Ru7Ir3 (space group P3m1) | PW91 | D(E) averaged from about 0.4 eV below to about 0.4 eV above EF: 0.853 states/eV per atom
CuGaO2 (space group Pna21), neutral O vacancy (site 2 of 2), 32-atom cell, from the pure elements | r2SCAN meta-GGA (remark: doubtful: it includes the strain energy of another functional's geometry) | formation energy: 2.98 eV